When a surface Zn atom (bonded to 3 O, and to O of the adsorbate; 1.2 Å below the adsorbate-free surface's top heavy atom) beside the adsorbed product of the step O-ZnEt* + H2O → O-Zn(OH)* + C2H6 (earlier: ZnEt2 binds at O-H and loses Et as C2H6) on hydroxylated (0001) slab of wurtzite ZnO (bridging OH: 5.6 nm⁻²) (areal coverage of 0.92 per square nanometer) is calculated with PBEsol ΔSCF on r²SCAN+rVV10 geometries (remark: its lab check passed, but had no case like this; the slab has an unscreened polarization field; the slab's own field lowers the top's lines by roughly 0.2 eV against the substrate's; its calibration, in a metal, may not carry over; the product may have lower forms), the Zn 2p3/2 XPS peak position on a binding-energy scale zeroed at the adsorbate-free surface's vacuum level and calibrated with one measured line is 1024.18 eV.
We ran HSE06 ΔSCF on r²SCAN+rVV10 geometries on a surface Zn atom (bonded to 3 O, and to N of the adsorbate; 1.6 Å below the adsorbate-free surface's top heavy atom) beside intact adsorbed Sn(NMe2)4 on bare a-InGaZnO₄ surface (areal coverage of 0.86 per square nanometer) (remark: its lab check passed, but had no case like this; one small patch, and a learned potential made the glass; its calibration, in a metal, may not carry over) and found that its Zn 2p3/2 XPS peak position on a binding-energy scale zeroed at the adsorbate-free surface's vacuum level and calibrated with one measured line is 1027.63 eV.